Simulation summary

Calculations on the reaction O-Ta(NMe2)4* + H2S → O-Ta(NMe2)3(SH)* + HNMe2 (co-reactant's ligand exchange; following O-H* + Ta(NMe2)5 → O-Ta(NMe2)4* + HNMe2; the grafted Ta is bonded to one O of the surface) on SiO2(101) (α-cristobalite, 4.9 single silanols/nm²) (1.63 nm² cell) with r2SCAN+rVV10 (remark: not checked against measurements) yield an adsorption energy E_ads of the reactant (negative = exothermic) of -0.42 eV, an energy of reaction ΔEr (reactants and products both separated) of -0.46 eV, a reaction energy from separated reactants to separated products at the most favorable site found of -0.52 eV, a reaction energy from isolated reactants to adsorbed products (before desorption) of -1.30 eV and a desorption energy of the gas-phase product of 0.84 eV.
Calculations on the reaction O-H* + SiH3(NiPr2) → O-SiH3* + HNiPr2 (first ligand exchange) on monoclinic ZrO2(-111) surface, hydroxylated to 2.3 terminal OH nm⁻² and 2.3 bridging OH nm⁻², with 2.3 H2O nm⁻² (1.33 nm² cell) with ωB97M-V//r2SCAN+rVV10 (remark: not checked against measurements; other bonds change too) yield an E_ads before reaction (negative = bound) of -1.02 eV, an E_rxn (separated products vs. separated reactants) of -0.35 eV, a reaction energy from separated reactants to adsorbed products, before desorption of -1.35 eV and a desorption energy of the gaseous product of 0.99 eV.
With rev-vdW-DF2//r2SCAN+rVV10, we obtain for the reaction OH* + NH3 → NH2* + H2O (surface group's replacement) on hydroxylated rutile SnO2(110) at terminal and bridging OH coverages of 4.7 and 4.7 per nm² (1.29 nm² cell) (remark: not checked against measurements; sensitive to the slab's thickness) an E_ads before reaction (negative = bound) of -0.58 eV and a reaction energy from separated reactants to adsorbed products, before desorption of -0.15 eV.
Calculations on the reaction Ni(CO)4 → Ni(CO)3* + CO (neutral ligand's displacement) on hydroxylated α-Al2O3(0001), with 15.3 bridging OH per nm² (1.37 nm² cell) with HSE06-D3(BJ)//r2SCAN+rVV10 (remark: not checked against measurements) yield an E_ads before reaction (negative = bound) of -0.54 eV, an E_rxn (separated products vs. separated reactants) of 0.18 eV, a reaction energy from separated reactants to adsorbed products, before desorption of 0.10 eV and a desorption energy of the gaseous product of 0.08 eV.
Calculations on the reaction Al(CH3)3(g) → Al(CH3)2* + CH3* (dissociative adsorption; Al(CH3)2 goes to the As atom and CH3 to the Ga atom) at two bonded surface atoms (bare Ga and bare As) on clean GaAs(111)A-2×2 (1.66 nm² cell) with HSE06-D3(BJ)//r2SCAN+rVV10 (remark: not checked against measurements) yield an E_ads before reaction (negative = bound) of -1.04 eV and an E(product) − E(separated reactants) of -1.56 eV.
Calculations on the etch step (*Si)3SiBr + Cl(g) → Si-Cl-Si, with the radical bridging the two atoms whose bond has parted (Cl• breaking the Si-Si back bond) on Si(111):Br with one Br per top Si (1.15 nm² cell) with HSE06-D3(BJ)//r2SCAN+rVV10 (remark: not checked against measurements; the gas has taken charge in one state, which semilocal DFT tends to put too low; without the halogen atom's spin-orbit coupling) yield an E_ads before reaction (negative = bound) of -0.38 eV.
With rev-vdW-DF2//r2SCAN+rVV10, we obtain for the etch step CF4(g) → CF (on 3 Ta) + 3 F (each on 3 Ta) (CF4 breaking its C-F bond) on clean Ta(110) (1.23 nm² cell) (remark: not checked against measurements) an E_ads before reaction (negative = bound) of -0.11 eV and an energy of the product relative to the separated reactants of -6.80 eV.
Calculations on the reaction InMe3 → InMe2* + Me* (dissociative adsorption) on clean InAs(110) (1.57 nm² cell) with r2SCAN+rVV10 (remark: not checked against measurements) yield an E_ads before reaction (negative = bound) of -1.26 eV and an E(product) − E(separated reactants) of -1.51 eV.
Calculations on the ligand transfer F* + B(CH3)3 → CH3* + BF(CH3)2, which hands CH3 to a top Al atom (originally bonded to 5 F) on α-AlF3(11-20) (1.39 nm² cell) with RPBE//r2SCAN+rVV10 (remark: not checked against measurements) yield an E_ads before reaction (negative = bound) of 0.51 eV, a reaction energy at infinite separation of both reactants and products of 0.27 eV, a reaction energy from the separated reactants to the adsorbed products, before desorption of 0.52 eV and a product desorption energy of -0.26 eV.
With HSE06-D3(BJ)//r2SCAN+rVV10 with a ωB97M-V cluster correction, we obtain for the etch step (*Ge)(*GeH)2GeF + HCl(g) → (*GeH)2GeClF + *GeH (HCl breaking the Ge-Ge back bond) on H/Ge(110) at a coverage of one H on every top-layer Ge atom (1.36 nm² cell) (remark: not checked against measurements) an adsorption energy E_ads before reaction (negative = exothermic) of -0.31 eV and an energy change on forming the product from the separated reactants of -0.23 eV.
With rev-vdW-DF2//r2SCAN+rVV10, we obtain for the reaction O-H* + SnBr4 → O-SnBr3* + HBr (first ligand exchange) on amorphous InGaZnO4 surface with 6.9 OH groups per square nanometer (1.16 nm² cell) (remark: not checked against measurements; one patch of a glass that a learned potential made) an adsorption energy E_ads of the reactant (negative = exothermic) of -1.45 eV and a reaction energy from separated reactants to separated products at the most favorable site found of -0.35 eV.
Calculations on the ligand transfer Cl* + Zn(CH3)2 → CH3* + ZnCl(CH3), which hands CH3 to a top Cu atom (originally bonded to 3 Cl) on CuCl(110) surface (1.60 nm² cell) with ωB97M-V//r2SCAN+rVV10 (remark: not checked against measurements; the whole slab distorted, so it may not be the real surface) yield an E_ads before reaction (negative = bound) of -0.31 eV, a reaction energy from the separated reactants to the adsorbed products, before desorption of -0.14 eV and a reaction energy from the separated reactants to the separated products, in the surface's lowest form found of 0.15 eV.
Calculations on the ligand transfer F* + CH3COOH → CH3COO* + HF, which hands CH3COO to a top Hf atom (originally bonded to 5 F and 3 O) on F-terminated m-HfO2(-111) (18.3 F nm⁻²) (1.31 nm² cell) with r2SCAN+rVV10 (remark: not checked against measurements; the starting site has a lower form; the surface is metastable, as it has a lower form) yield an E_ads before reaction (negative = bound) of -1.50 eV.
With rev-vdW-DF2//r2SCAN+rVV10, we obtain for the reaction SiH3(NiPr2) → SiH3* + NiPr2* (dissociative adsorption) on clean wurtzite ZnO(10-10) surface (1.34 nm² cell) (remark: not checked against measurements) an E_ads before reaction (negative = bound) of -0.92 eV.
With r2SCAN+rVV10, we obtain for the ligand transfer F* + TiBr4 → Br* + TiFBr3, which hands Br to a top Li atom (originally bonded to 5 F) on LiF(100) surface (1.18 nm² cell) (remark: not checked against measurements) an E_ads before reaction (negative = bound) of -0.49 eV and a reaction energy at infinite separation of both reactants and products of 0.15 eV.
With HSE06-D3(BJ)//r2SCAN+rVV10 with a ωB97M-V cluster correction, we obtain for the etch step (*N)2(*NH)SiF + HF(g) → (*N)(*NH)SiF2 + *NH (HF breaking the Si-N back bond (to *N), with a neighbouring group of the surface as the proton's relay) on β-Si3N4(0001) with a mixed termination of 6.0 OH nm⁻² and 6.0 NH nm⁻² (1.50 nm² cell) (remark: not checked against measurements; the surface is metastable, as it has a lower form) an adsorption energy E_ads before reaction (negative = exothermic) of -0.54 eV and an energy change on forming the product from the separated reactants of 0.21 eV.
With RPBE//r2SCAN+rVV10, we obtain for the reaction SiH2Cl2(g) → SiH2Cl* + Cl* (dissociative adsorption; SiH2Cl goes to the N rest atom and Cl to the Ga adatom) at an adatom and the nearest rest atom (bare Ga and bare N) on clean Ga-adatom GaN(000-1)-(2×2) surface (1.05 nm² cell) (remark: not checked against measurements) an E_ads before reaction (negative = bound) of 0.02 eV and an E(product) − E(separated reactants) of -2.37 eV.
Calculations on the reaction Ge2H6(g) → GeH3* + GeH3* (dissociative adsorption) at the two atoms of one dimer (bare Si and bare Si) on hydrogen-covered Si0.75Ge0.25 (001) surface with 2×1 periodicity, apart from the reaction site (2.41 nm² cell) with rev-vdW-DF2//r2SCAN+rVV10 (remark: not checked against measurements; one random arrangement of the alloy) yield an E_ads before reaction (negative = bound) of -0.51 eV and a reaction energy ΔE, separated reactants → product, at the most favorable site found of -2.45 eV.